DFT results

| Crystal | Case | Theory | Remark | Result |
|---|---|---|---|---|
| CH₃C(CH₃)NC* → CH₃C(CH₂)NC* + H* on Si-precovered Ni/Si-terminated NiSi(111) (13.0 Si/nm²) | 1.16 nm² cell | harmonic transition-state theory on r2SCAN+rVV10//rev-vdW-DF2 | the same calculation in rev-vdW-DF2 missed its lab check on clean surfaces' barriers | log10(k_1/s⁻¹), forward step, T = 200 °C 2.9; log10(k_1/s⁻¹), forward step, T = 300 °C 4.5; log10(k_1/s⁻¹), forward step, T = 400 °C 5.6 |
| cleavage of the Ge–Ge bond in GeH(GeH₃)₂-GeH₃ (Ge cluster model) by F⁻ in aqueous solution | 3 further explicit waters, etchant at 1 mol/L, direct path with no adduct | ωB97M-V/C-PCM//B3LYP-D4 | this method missed its lab check; ωB97M-V's barriers for Ge and SiGe are far above those from measured etch rates | effective activation Gibbs energy at 25 °C (maximum rise above the lowest preceding minimum, reactants included) 154.7 kJ mol⁻¹; log10 of the reaction rate per bond in 1/s from the Eyring equation at 25 °C with 1 M etchant -14.3 |
| coherently strained Ti on Ag(100) | - | RPBE | the same calculation in r2SCAN+rVV10 missed its lab check on wetting | incremental formation energy per atom of layer 1 vs. unstrained bulk metal (negative values indicate wetting) 0.91 eV; incremental formation energy per atom of layer 2 vs. unstrained bulk metal -0.57 eV; incremental formation energy per atom of layer 3 vs. unstrained bulk metal 0.16 eV; difference in surface energy between the 1 ML-covered and clean substrate, film atoms referenced to the bulk metal 1.65 J/m2; per-atom atomization energy of the first adsorbed monolayer, to free atoms and the bare substrate 3.90 eV; E_buried − E_overlayer per film atom, for the first monolayer under the top substrate layer -0.76 eV |
| one Mn atom on free-standing pristine monolayer InSe | where it lands | r2SCAN+rVV10 | the spin state depends on the k-mesh | Hirshfeld magnetic moment of Mn 5.24 μB; total spin magnetic moment 5 μB |
| gas-phase dissociative electron attachment e⁻ + Mo(NtBu)Br2 → Mo(NtBu)Br⁻ + Br | - | r2SCAN-D4//ωB97X-D3(BJ) | not checked against measurements | thermochemical threshold at 0 K 2.77 eV |
| Pca2_1 HfO₂ (110) slab in vacuum (8 cation layers) | polar axis c, with 1 HF taken up on each face per 36 Å² cell | HSE06 on r2SCAN+rVV10 geometries | this method missed its lab check; sensitive to the arrangement of H; the k-mesh can miss a band edge | depth of the bulk valence band maximum below the average of the two surface vacuum levels 8.42 eV |
| hydrogen interstitial defect in amorphous In-Ga-Zn oxide of metal composition In:Ga:Zn = 2:3:1 | 174-atom sample no. 4, Fermi level at the conduction band minimum, against ½H2 | hybrid DFT (HSE06) | a learned potential made the glass; not checked against measurements; includes a lasting rearrangement of the glass | formation energy of the charge -1 defect at its most stable site as an OH group with two electrons trapped alongside 0.05 eV |
| a-InGaZnO₄ slab with a surface OH concentration of 6.9 per nm² | reaction O-InMe(dmp)* + H2O → O-In(OH)(dmp)* + CH4 (co-reactant's ligand exchange; following O-H* + InMe2(dmp) → O-InMe(dmp)* + CH4; the grafted In is bonded to two O of the surface; dmp = 3-dimethylaminopropyl), 1.16 nm² cell | transition-state theory on r2SCAN+rVV10 | this method missed its lab check on barriers; one patch of a glass that a learned potential made; the barrier may be largely the molecule's release from another site | log10 k for the surface reaction of the adsorbed reactant (k in s⁻¹, 400 °C) 3.2 |
| F2 adsorbed on fluorinated wurtzite ZnO(10-10), with 11.9 F per nm² | coverage 0.75 per nm², intact | HSE06-D3//r2SCAN+rVV10 | not checked against measurements; the surface is metastable, as it has a lower form; at best metastable, as a reacted form is lower in r2SCAN+rVV10 | adsorption energy, defined as E(adsorbate/surface) − E(surface) − E(free adsorbate) -0.06 eV |
| one N atom replacing one O atom in amorphous In-Ga-Zn oxide (In:Ga:Zn atomic ratio 3:1:1) | at an O site originally bonded to In at 2.12 Å, In at 2.24 Å, In at 2.34 Å, In at 2.37 Å | HSE06 (relaxed in HSE06) | a learned potential made the glass; not checked against measurements, and a related check on crystals missed; one site in one model; includes a lasting rearrangement of the glass | effective two-electron correlation energy (U_eff) -0.80 eV |
| monoclinic Ga₂O₃ | Zn-for-Ga substitution (ZnGa), tetrahedral Ga site, charge -1, no free-carrier scattering, 1e20 defects/cm³, averaged over directions | HSE06 (partly with r2SCAN force constants) + T-matrix and Boltzmann transport | the same calculation in r2SCAN missed its lab check on dopants that give free carriers; the defect's scattering is probably a little low | lattice thermal conductivity (LTC) at T = 200 K 25.3 W/m-K; lattice thermal conductivity (LTC) at T = 400 K 11.3 W/m-K; lattice thermal conductivity (LTC) at T = 600 K 7.37 W/m-K |
| otherwise H-covered Si(110) | reaction Br* + H* → HBr(g) (recombinative desorption) at two bonded surface atoms (Ge-Br and Ge-H), 1.25 nm² cell | RPBE//r2SCAN+rVV10 | not checked against measurements | energy of reaction to the separated products 1.56 eV; E_rxn, adsorbed final state, no desorption 1.68 eV; desorption energy of the volatile product -0.13 eV |